[r2SCAN] Sr2Sn (100) surface (No. 62), Sr-terminated, with Sr and 2 Sn beneath: surface energy γ = 0.6 J m⁻²
[r2SCAN] Ca3AlP3 (101) surface (No. 62), terminated by Ca (out of CaP), with P (out of CaP) and Ca beneath: surface energy γ = 0.8 J m⁻²